Q: What does PBE+D3 give for Al2SbAs (space group P-4m2)?
A: The alloy formation enthalpy from the F-43m parent compounds AlSb and AlAs is 34.02 meV/atom.